{"compound": "ScHf", "space_group": "Pmma", "method": "DFT (r2SCAN)", "formation energy [eV per atom]": 0.04}
{"compound": "Li₂BiNi₃O₈", "space_group": "P4₃32", "method": "r2SCAN+U", "formation energy [eV per atom]": -1.27}
{"compound": "LiZrIn₆", "space_group": "P4/mmm", "method": "DFT (r2SCAN)", "formation energy [eV per atom]": -0.25}
{"compound": "BaSr₄O₅", "space_group": "R3̄m", "method": "r2SCAN+rVV10", "formation energy [eV per atom]": -2.99}
{"compound": "Hg₈In", "space_group": "C2/m", "method": "vdW-DF-cx", "formation energy [eV per atom]": -0.01}
{"compound": "SrMnTeO6", "space_group": "P312", "method": "r2SCAN+U", "formation energy [eV per atom]": -2.06}
{"compound": "DyPt₂Si", "space_group": "Pnma", "method": "DFT (r2SCAN)", "formation energy [eV per atom]": -1.26}
{"compound": "HoRuSi", "space_group": "Pnma", "method": "DFT (r2SCAN)", "formation energy [eV per atom]": -0.91}
{"compound": "TiNbN₂", "space_group": "P4/mmm", "method": "DFT (r2SCAN)", "formation energy [eV per atom]": -1.53}
{"compound": "Sc₄Pd₂In₅", "space_group": "Pbam", "method": "DFT (r2SCAN)", "formation energy [eV per atom]": -0.68}
{"compound": "CuGePS", "space_group": "R3m", "method": "HSE06+D3", "formation energy [eV per atom]": -0.28}
{"compound": "cadmium thiogallate (CdGa₂S₄)", "method": "DFT (r2SCAN)", "formation energy [eV per atom]": -0.85}
{"compound": "K₂MgZrMo₄O₁₆", "space_group": "C2/m", "method": "r2SCAN+rVV10", "formation energy [eV per atom]": -2.48}
{"compound": "LaAu", "space_group": "Pnma", "method": "DFT (r2SCAN)", "formation energy [eV per atom]": -0.90}
{"compound": "NpBi3", "space_group": "I4/mmm", "method": "DFT (r2SCAN)", "formation energy [eV per atom]": -0.32}
{"compound": "MgZn₃Te₄", "space_group": "P4̄3m", "method": "r2SCAN+rVV10", "formation energy [eV per atom]": -0.64}